Q: What does HSE give for Ge on Si's site near the interface of HfO2/SiO2 on Si(001) (1.2 Å into the amorphous SiO2 from interface 2, the first interface of SiO2 with HfO2, at a site bonded to 4 O) (remark: one site in one model; one charge is only metastable; includes a wider rearrangement of the stack; this method missed its lab check)?
A: The thermodynamic transition level ε(-1/-2) relative to the Si valence band maximum is -0.02 eV, the E_CBM(Si) − ε(-1/-2) is 1.14 eV, the Fermi level above the amorphous SiO2 VBM at which charge states -1 and -2 have equal formation energy is 3.58 eV, the conduction band minimum of amorphous SiO2 minus the (-1/-2) charge transition level is 3.89 eV, the Fermi level above the amorphous HfO2 VBM at which charge states -1 and -2 have equal formation energy is 3.18 eV and the conduction band minimum of amorphous HfO2 minus the (-1/-2) charge transition level is 2.37 eV.

Task: estimate the r²SCAN result for Au_Si near the SiO2/Si(001) interface (3.6 Å into the Si from interface 1) (remark: one site in one model; one charge is only metastable).
Answer: thermodynamic transition level ε(+1/0) relative to the Si valence band maximum -0.08 eV and thermodynamic transition level ε(-1/-2) relative to the Si valence band maximum 1.14 eV